With DFT (r2SCAN), we obtain for SrRh2Al4Si2 (space group P4/mmm) a heat of formation of -0.69 eV per atom.
With DFT (r2SCAN), we obtain for CsTlZrTe3 (space group P21/c) a heat of formation of -1.02 eV per atom.
With DFT (r2SCAN), we obtain for TlCuZrTe3 (space group Cmcm) a heat of formation of -0.69 eV per atom.
Calculations on Cs4NiPdBiP3 (space group Amm2) with DFT (r2SCAN) yield a heat of formation of -0.58 eV per atom.